Calculated properties

Task: estimate the r²SCAN on r²SCAN+rVV10 geometries result for a surface Ir atom (bonded to H, O and 9 Ir; 1.2 Å below the adsorbate-free surface's top heavy atom; one of 2 alike) beside reacted trisilylamine (split into H4NSi3 (on Ir and O) and 5 × H (on Ir)) on (111) surface of iridium with 25% of its fcc hollows occupied by oxygen in a 2×2 superstructure (coverage 0.98 per nm²) (remark: other products may be lower).
Answer: ground-state Bader charge of Ir 0.25 e and final-state partial charge on Ir from Bader analysis, including the charge of the core hole 0.08 e